DFT results

compound  method  remark  result
HfO₂ with a PtTl metal gate  r²SCAN  a learned potential made the glass; this method failed a lab check: effective work function on HfO₂  gate electrode EWF 4.24 eV
ZrO₂ with a PtSr metal gate  r²SCAN  a learned potential made the glass; this method failed a lab check: effective work function on HfO₂  gate electrode EWF 3.58 eV
Al₂O₃ with a WSi metal gate  r²SCAN  a learned potential made the glass; this method failed a lab check: effective work function on HfO₂  gate electrode EWF 4.17 eV
V3Ta on amorphous Al2O3  r²SCAN  a learned potential made the glass; this method failed a lab check: effective work function on HfO₂  gate electrode EWF 3.79 eV
SiO₂ with a Pt₃Ca metal gate  r²SCAN  a learned potential made the glass  gate electrode EWF 3.47 eV; Φm of the separated electrode 2.74 eV; unrelaxed work of adhesion 1.23 J m-2
Sc3Ir on amorphous ZrO2  r²SCAN  a learned potential made the glass; this method failed a lab check: effective work function on HfO₂  gate electrode EWF 3.56 eV
Ti on amorphous HfO2  r²SCAN  a learned potential made the glass; this method failed a lab check: effective work function on HfO₂  gate electrode EWF 3.54 eV
HfO₂ with an Y metal gate  r²SCAN  a learned potential made the glass; this method failed a lab check: effective work function on HfO₂  gate electrode EWF 3.31 eV
Al₂O₃ with a FeIr metal gate  r²SCAN  a learned potential made the glass; this method failed a lab check: effective work function on HfO₂  gate electrode EWF 4.79 eV
BaY on amorphous ZrO2  r²SCAN  a learned potential made the glass; this method failed a lab check: effective work function on HfO₂  gate electrode EWF 3.49 eV
Al₂O₃ with a Sc₃Au metal gate  r²SCAN  a learned potential made the glass; this method failed a lab check: effective work function on HfO₂  gate electrode EWF 3.46 eV
Sr3Au on amorphous ZrO2  r²SCAN  a learned potential made the glass; this method failed a lab check: effective work function on HfO₂  gate electrode EWF 3.49 eV